Simulation summary

[r2SCAN+rVV10//rev-vdW-DF2] reaction Ru(tmm)(CO)2* → Ru(tmm)(CO)* + CO* on Al/Ru-terminated RuAl(110), tmm: trimethylenemethane (remark: the same calculation in rev-vdW-DF2 missed its lab check; the slab's lower magnetic state isn't used): activation barrier relative to the adsorbed reactant = 0.29 eV
[rev-vdW-DF2] reaction Rh(C2H4)2(Cp)* → Rh(C2H4)2* + (Cp)* on Rh(211) precovered with 7.3 CO per nm², in-plane cell area 1.78 nm² (remark: this method missed its lab check on clean surfaces' barriers; an adsorbate's ring lies on the surface, and has nearly left its metal; an adsorbed state may be short-lived; only an estimate, as no saddle converged; the top lies below the separated reactants or products): activation barrier relative to the adsorbed reactant = -0.09 eV
[RPBE//rev-vdW-DF2] the reaction Hf(NH2)Br4* → Hf(NH2)Br3* + Br* on Hf/N-terminated HfN(100): activation barrier relative to the adsorbed reactant = 0.50 eV
[RPBE//rev-vdW-DF2] the reaction AlClI3* → AlClI2* + I* on Al/Cu-terminated η2-CuAl(001) (axes b < c < a) (remark: the top lies below the separated reactants or products): activation barrier relative to the adsorbed reactant = -0.01 eV
[RPBE//rev-vdW-DF2] reaction MoCp(CO)2(NO)* → Mo(cyclo[CCHCHCHCH])(CO)2(NO)* + H* on Mo(321) precovered with 10.8 O per nm², in-plane cell area 1.67 nm² (remark: the barrier may be too high, as the path starts above the reactants' lowest state): activation barrier relative to the adsorbed reactant = 1.77 eV, E_a,app (from the gas-phase reactant) = 1.78 eV, coverage-induced shift of the transition-state energy from its clean-surface value, both relative to the gas phase = 3.67 eV
[RPBE//rev-vdW-DF2] the reaction AlH3(N(CH3)3)* → AlH3* + N(CH3)3* on Al-terminated θ-CuAl2(001) precovered with 21.9 Cu per nm², 1.46 nm² cell (remark: the surface itself rearranges; the layer rearranges into a lower form than its reference; an adsorbed state may be short-lived; it may split as it lands; the layer has a lower arrangement that the search missed; counts from the reactant's rearranged layer; the layer is metastable): activation barrier relative to the adsorbed reactant = 0.76 eV
[optB88-vdW//rev-vdW-DF2] reaction Ir(cod)(Cp)* → Ir(cyclo[CCH2CH2CHCHCH2CH2CH])(Cp)* + H* on Ir(111) precovered with 5.6 CO per nm², 1.61 nm² cell, cod: 1,5-cyclooctadiene (remark: the same calculation in rev-vdW-DF2 missed its lab check on clean surfaces' barriers): activation barrier relative to the adsorbed reactant = 0.86 eV, coverage-induced shift of the transition-state energy from its clean-surface value, both relative to the gas phase = 0.22 eV
[r2SCAN+rVV10//rev-vdW-DF2] MoO₂Br₂* dissociation to MoO₂Br* and Br* on Mo/Si-terminated t-MoSi₂(110) (remark: the same calculation in rev-vdW-DF2 missed its lab check; it probably has a faster way to split): activation barrier relative to the adsorbed reactant = 0.30 eV, E_a,app (from the gas-phase reactant) = -3.91 eV
[rev-vdW-DF2] the reaction H2O* → OH* + H* on Ru(0001) precovered with 1.9 chd per nm², 1.59 nm² cell, chd: 1,3-cyclohexadiene (remark: this method missed its lab check on clean surfaces' barriers): activation barrier relative to the adsorbed reactant = 0.60 eV, E_a of the reverse step, with the products adsorbed apart as the reference = 1.21 eV
[RPBE//rev-vdW-DF2] dissociation of adsorbed Ni(CH₂CHCH₂)₂ into adsorbed Ni(CH₂CHCH₂)(CH₂CHCH) and H on CH₂CHCH₂-precovered Al/Ni-terminated NiAl(110) (2.1 CH₂CHCH₂/nm²), in-plane cell area 0.94 nm² (remark: the reactant is unbound in this method, so this means little): activation barrier relative to the adsorbed reactant = 0.41 eV
[rev-vdW-DF2] reaction Co(iPr-dad)2* → Co(CH3CH(CH3)NCHCNCH(CH3)CH3)(iPr-dad)* + H* on Co/Si-terminated CoSi(100) precovered with 2.6 CH3 per nm², 1.56 nm² cell, iPr-dad: 1,4-diisopropyl-1,4-diazabutadiene (remark: this method missed its lab check on clean surfaces' barriers; the program warned about an electronic state): activation barrier relative to the adsorbed reactant = 0.70 eV
[r2SCAN+rVV10//rev-vdW-DF2] the reaction CH3NC(CH3)(O)NCH2* → CH3NC(CH3)O* + CH2N* on Co(0001) (remark: the same calculation in rev-vdW-DF2 missed its lab check): activation barrier relative to the adsorbed reactant = 0.49 eV
[RPBE//rev-vdW-DF2] AlI₃* dissociation to AlI₂* and I* on the Al/Ir-terminated IrAl(110) surface at a preadsorbed Al coverage of 3.9 nm⁻², in-plane cell area 1.02 nm² (remark: it may split as it lands): activation barrier relative to the adsorbed reactant = 0.01 eV
[RPBE//rev-vdW-DF2] surface decomposition of AlF₂I* to AlF₂* + I* on the Al termination of Ni₂Al₃(101̄1): activation barrier relative to the adsorbed reactant = 0.28 eV, E_a,app (from the gas-phase reactant) = -1.75 eV
[RPBE//rev-vdW-DF2] surface decomposition of SiCl₂* to SiCl* + Cl* on the Si termination of Mo₅Si₃(110): activation barrier relative to the adsorbed reactant = 0.88 eV, E_a,app (from the gas-phase reactant) = -0.94 eV
[r2SCAN+rVV10//rev-vdW-DF2] reaction Ti(CH3CH(CH2)CH3)CpCl2* → Ti(CH3C(CH2)CH3)CpCl2* + H* on Al-terminated γ-TiAl(110) (remark: the same calculation in rev-vdW-DF2 missed its lab check; the energy of spin polarization is rev-vdW-DF2's; the barrier may be far too high, as the path may not begin at the reactant's lowest pose; the slab's lower magnetic state isn't used; further bonds break past the saddle): activation barrier relative to the adsorbed reactant = 0.70 eV